Computed values

DFT-PBEsol predicts that Ga3PO7 (R3m) has a computed bandgap energy of 3.4 eV. hybrid DFT (HSE06) gives ordered Hf0.5Zr0.5Cr2 (F-43m) a computed bandgap energy of 0.0 eV. hybrid DFT (HSE06) predicts that Ba2ZrTaO6 (barium zirconium tantalum oxide) (P4/mmm) has a computed bandgap energy of 0.0 eV. DFT (r2SCAN) gives Zn2FeH6 (Fm-3m) a computed bandgap energy of 2.6 eV. hybrid DFT (HSE06) predicts that ordered NaTaSe0.5S1.5 (P3m1) has a computed bandgap energy of 1.0 eV. hybrid DFT (HSE06) gives CdSnTeO6 (P312) a computed bandgap energy of 3.3 eV. DFT-PBEsol predicts that ordered In0.6Ga0.4P0.8As0.2 (Imm2) has a computed bandgap energy of 0.5 eV. DFT (r2SCAN) gives LaZn2Al2 (P4/mmm) a computed bandgap energy of 0.0 eV.